DFT results

tetragonal ordered NaAl0.5Ga0.5Se2 (I-42m) | WC | theoretical minimum direct energy gap: 2.138 eV
trigonal ordered RbSe0.75S0.25 (P3m1) | PBE0 | theoretical electronic band gap: 2.9 eV
ZnCdN4F4 (C2/m) | rVV10 (remark: doubtful: the cell isn't fully relaxed) | electron effective mass m*: 0.81 mₑ
rhombohedral NaBiSTe (R3m) | PET-OMAD-S (machine-learned potential) (remark: without LO-TO splitting) | highest-frequency Γ mode without LO–TO splitting: 200 cm⁻¹